[RPBE at r2SCAN's lattice] GaN, nitrogen-on-gallium antisite, charge +1, C3v symmetry: ⟨d(N–N)⟩ over 3 N neighbors of the defect N = 1.488 Å